Computed values

- AlB4P5 [R3m]: PET-MAD-S 1.6 (machine-learned potential) (remark: without LO-TO splitting) top zone-centre optical mode 785 cm^-1
- Bi2Hf3S3 [#189]: PET-OMAD-S (machine-learned potential) (remark: without LO-TO splitting) top zone-centre optical mode 375 cm^-1
- hexagonal close-packed Ru, at 6 GPa: GFN1-xTB (tight binding) (remark: without LO-TO splitting) top zone-centre optical mode 225 cm^-1
- C6Si5Sn [#8]: SevenNet-l3i5 (machine-learned potential) (remark: without LO-TO splitting) top zone-centre optical mode 843 cm^-1